{"formula": "monoclinic zirconium dioxide", "sg": "P21/c", "case": "point defect Zn_Zr", "xc": "r²SCAN", "distance from the Zn atom to its nearest neighbour, O (charge 0) [Å]": 1.99, "displacement of the Zn atom from the lattice site (charge 0) [Å]": 0.30}
{"formula": "rutile (titania)", "case": "point defect Zn_i", "xc": "r²SCAN", "distance from the Zn atom to its nearest neighbour, O (charge +1) [Å]": 1.88}
{"formula": "B-niobium(V) oxide", "case": "point defect Zn_i", "xc": "DD-RSH-CAM", "distance from the Zn atom to its nearest neighbour, O (charge +2) [Å]": 1.96, "distance from the Zn atom to its nearest neighbour, O (charge +1) [Å]": 1.94}
{"formula": "α-stannous oxide", "sg": "P4/nmm", "case": "point defect Zn_Sn", "xc": "HSE", "distance from the Zn atom to its nearest neighbour, O (charge 0) [Å]": 2.01, "displacement of the Zn atom from the lattice site (charge 0) [Å]": 0.57}